Computed values

Compound  Symmetry  System  Functional  Result
RuAl (ruthenium aluminide)  Pm-3m, cubic  B at a vacancy trap on the Al sublattice, B next to 8 Ru and 6 Al  r2SCAN  minimum B-Ru distance 2.43 angstrom; minimum B-Al distance 3.06 angstrom; off-centre distance of boron from the closest ideal aluminum site (vacated) 0.00 angstrom
B impurity at the hcp Ru (11-22)[1-100] symmetric tilt GB  -  interstitial, 1.06 solute atoms per nm²  r2SCAN  minimum B-Ru distance 2.09 angstrom; Bader charge qB of the B impurity -0.12 e; GB expansion along the plane normal, referenced to the clean GB 0.04 angstrom